Calculated properties

crystal & symmetry & case & method & remark & E_strained − E_unstrained [meV atom⁻¹] \\
\hline
tetragonal Ca-Zn-Ga-Al compound CaZnGa2Al & I-4m2 & +3% biaxial strain parallel to (001) & DFT-r2SCAN & doubtful & 14.40 \\